DFT results

Task: estimate the one-shot HSE06 on r2SCAN+rVV10 orbitals and geometries result for a free-standing (001) film of 6 cation layers cut from polar orthorhombic (Pca21) HfO2 (polar axis c, with 1 NH3 taken up on each face per 26 Å² cell, faces named by its polarization as cut) (remark: not checked against measurements; the film left that phase as it relaxed, and what it became depends on the search; rough, as the bare film leaves this phase).
Answer: energy change from the bare film (per NH3 taken up, negative if favorable) -0.815 eV

Task: estimate the r2SCAN+rVV10 result for a free-standing (111) film of 3 cation layers cut from polar orthorhombic (Pca21) ZrO2 (polar axis c, with 4 H2O taken up on each face per 46 Å² cell) (remark: this method missed its lab check; includes the effect of the field from its faces' net charge).
Answer: energy change from the bare film (per H2O taken up, negative if favorable) -1.266 eV